Simulation summary

SrGd$_2$O$_4$ [Pnma], S in an interstitial position by r2SCAN (remark: with one O atom pushed out of its site) => binding energy of one added S atom -2.41 eV, volume that one added S atom takes up 29.3 Å³
Ag$_2$GeTeS$_2$ [Cc] by HSE06 => calculated band gap 1.17 eV
Y2AuGa3 [P3m1] by r2SCAN => density 7.79 g/cm³, energy above competing phases 29 meV/atom, cohesive energy 4.18 eV/atom, states at Fermi level 0.20 per eV per atom
DyZrSb [I4/mmm], (001) surface by r2SCAN => surface energy 0.88 J/m2
ZrTi$_2$Ga$_4$ (101) [I4/mmm] by PET-MAD, on structures that it relaxed and DFT didn't (remark: on (101), with the saddle 0.15 eV below the gas) => barrier to splitting gaseous N2 by a learned potential, which relaxed the structures 0.00 eV
La$_8$YCu$_7$O$_{24}$ [Pm$\bar{3}$m] by r²SCAN+U => density 7.10 g/cm³, energy above competing phases 104 meV/atom, states at Fermi level 0.06 per eV per atom
Hf$_5$BN$_4$ [I4/m], neutral vacancy on the N sublattice, under nitrogen-rich conditions by r2SCAN => formation energy 3.73 eV
VAs (vanadium arsenide) [P6$_3$/mmc] by r²SCAN+rVV10 => formation energy -0.68 eV/atom
Ba8Cu8O19 [P1] by r2SCAN => volume 14.7 Å³/atom
Ta$_3$Al$_2$N [P4$_1$32], He in an interstitial position by r2SCAN => binding energy of one added He atom -4.30 eV, volume that one added He atom takes up 5.8 Å³, change of the cell's net moment with one He atom added 0.00 μB
Sc$_4$Bi$_3$Se [Cmmm] by r²SCAN+rVV10 => bulk modulus 70 GPa
Zr$_2$Ni$_7$ (26$\bar{1}$) [C2/m], without spin polarization by r2SCAN => surface energy 2.42 J/m2